According to transition-state theory on optB88-vdW//r²SCAN+rVV10, the reaction OH* + CF3C2H4SH → C3H4F3S* + H2O on amorphous SiO2 surface with an OH density of 4.1 nm⁻² (surface cell area 1.45 nm², p = 10 Pa) (remark: r2SCAN+rVV10 missed its lab check on sticking probabilities; an unconfirmed saddle; one patch of a glass that a learned potential made; the slab has a lower form; with estimated vibrations) has a log10 of the net rate per site in s⁻¹ at 150 °C, for this reaction in the absence of competing ones of -7.9, a log10 of the net rate per site in s⁻¹ at 250 °C, for this reaction in the absence of competing ones of -6.6, a log10 of the net rate per site in s⁻¹ at 350 °C, for this reaction in the absence of competing ones of -5.8 and a log10 of the net rate per site in s⁻¹ at 450 °C, for this reaction in the absence of competing ones of -5.1.

According to transition-state theory on HSE06-D3(BJ)//r²SCAN+rVV10, the reaction C5H7O2* + H2 → Hacac + H* at a full inhibitor layer of acetylacetone (enol) (bound by Hacac + NH2* → C5H7O2* + NH3; 3.4 per nm²) on amorphous Si3N4 with 4.3 NH2 and 4.3 NH per nm² (1.16 nm² cell, gas at 10 Pa) (remark: r2SCAN+rVV10 missed its lab check on layers' densities and losses; a higher saddle may lie on the way; its edge-sharing tetrahedra may be unusually reactive; one patch of a glass that a learned potential made; the loss may only thin the layer; the slab has a lower form) has a log10 of the net rate per site in s⁻¹ at 150 °C, for this reaction in the absence of competing ones of -21.3, a log10 of the net rate per site in s⁻¹ at 250 °C, for this reaction in the absence of competing ones of -16.7, a log10 of the net rate per site in s⁻¹ at 350 °C, for this reaction in the absence of competing ones of -13.6 and a log10 of the net rate per site in s⁻¹ at 450 °C, for this reaction in the absence of competing ones of -11.4.

According to transition-state theory on rev-vdW-DF2//r²SCAN+rVV10, the reaction AlMe3 → AlMe2* + Me* (AlMe3 = trimethylaluminium) at a full inhibitor layer of bis(dimethylamino)dimethylsilane (bound by SiMe2(NMe2)2 + H* → SiC4H12N* + C2H7N; 1.8 per nm²), less one molecule per cell, on amorphous Al2O3 surface with an OH density of 7.2 nm⁻² (surface cell area 1.11 nm², p = 10 Pa) (remark: not checked against measurements; one patch of a glass that a learned potential made; the product can fall back, so it assumes a further step that takes 1 s; the slab has a lower form; with estimated vibrations) has a log10 of the net rate per site in s⁻¹ at 150 °C, for this reaction in the absence of competing ones of 0.6, a log10 of the net rate per site in s⁻¹ at 250 °C, for this reaction in the absence of competing ones of -0.1 and a log10 of the net rate per site in s⁻¹ at 350 °C, for this reaction in the absence of competing ones of -2.5.

At the transition-state theory on optB88-vdW//r²SCAN+rVV10 level, the reaction HfCp(NMe2)3 → C11H22HfN3* + H* (by C-H scission; HfCp(NMe2)3 = (cyclopentadienyl)tris(dimethylamido)hafnium) at a full inhibitor layer of CF3COOH (bound by CF3COOH → C2O2F3* + ½ H2; 6.3 per nm²) on bare Ru(0001) surface (surface cell area 1.57 nm², p = 10 Pa) (remark: not checked against measurements; from a constrained structure, not a true saddle; the adsorbed precursor is ionized, so this holds only at about one per cell; the final products' energy is unknown; the inhibitors move aside, over an unknown barrier; with estimated vibrations) shows a log10 of the net rate per site in s⁻¹ at 150 °C, for this reaction in the absence of competing ones of -58.0, a log10 of the net rate per site in s⁻¹ at 250 °C, for this reaction in the absence of competing ones of -48.3 and a log10 of the net rate per site in s⁻¹ at 350 °C, for this reaction in the absence of competing ones of -41.6.